Computed values

Crystal	Case	Functional	Remark	Result
clean Cu(111)	reaction Ru(tmm)(CO)3 → Ru(tmm)(CO)2* + CO* (Ru(tmm)(CO)3 = tricarbonyl(trimethylenemethane)ruthenium) at a full inhibitor layer of butanoic acid (bound by nPrCOOH → C4H7O2* + ½ H2; 6.1 per nm²), 1.48 nm² cell	r²SCAN+rVV10	not checked against measurements; a product has no bond to the surface, and might desorb; a surface atom is drawn up, over an unknown barrier; the inhibitors move aside, over an unknown barrier	ΔE, separated reactants → adsorbed products 2.52 eV
bare TiN(100)	reaction Y(MeCp)3 → C18H20Y* + H* (by C-H scission, on the surface's metal atoms; Y(MeCp)3 = tris(methylcyclopentadienyl)yttrium), 1.16 nm² cell	RPBE//r²SCAN+rVV10	r2SCAN+rVV10 missed its lab check on barriers	activation energy Ea referenced to the adsorbed state 1.61 eV; transition-state level, with the zero of energy at the separated reactants 2.14 eV